Bi2Sb2S3(10-11) slab (space group R-3m); r2SCAN+rVV10 (remark: perhaps lowered by a distortion); surface energy: 0.47 J/m2
V5Ge3C(10-10) slab (space group P63/mcm); r2SCAN meta-GGA; surface energy: 1.99 J/m2
Mg7Au2In (space group P4/mmm), (001) surface; r2SCAN+rVV10; surface energy: 0.78 J/m2
9R-BaMnO3(20-25) slab; r2SCAN+U; surface energy: 1.04 J/m2
Cd3AsCl3(2 1 0) slab (space group Pnma); r2SCAN+rVV10; surface energy: 0.42 J/m2
Na2MnCl4(0 1 0) slab (space group Pbam); r2SCAN meta-GGA; surface energy: 0.27 J/m2
BS(01-18) slab (space group R3m); r2SCAN+rVV10 (remark: may be polar); surface energy: 1.01 J/m2
filled skutterudite SrRu4Sb12(3 1 0) slab; r2SCAN meta-GGA; surface energy: 0.93 J/m2
Sc3Tc(10-11) slab (space group P63/mmc); r2SCAN+rVV10 (remark: perhaps lowered by a distortion); surface energy: 1.38 J/m2
MgTi4Co5(10-14) slab (space group R-3m); r2SCAN meta-GGA; surface energy: 2.50 J/m2
EuGd2Te4 (space group P2/m), (10-1) surface; r2SCAN meta-GGA; surface energy: 0.40 J/m2
CaRhAl(1 1 2) slab (space group Pnma); r2SCAN meta-GGA; surface energy: 1.06 J/m2
Sc4Ni3Ga(01-18) slab (space group R-3m), spin polarization neglected; r2SCAN meta-GGA; surface energy: 1.41 J/m2
D022 TiAl3 (space group I4/mmm), (112) surface; r2SCAN meta-GGA; surface energy: 1.62 J/m2
SrCo2In9(10-10) slab (space group P6/mmm), spin polarization neglected; DFT (PBEsol); surface energy: 0.78 J/m2
ZrNi3Ga2(10-12) slab (space group P63/mmc); r2SCAN meta-GGA; surface energy: 1.94 J/m2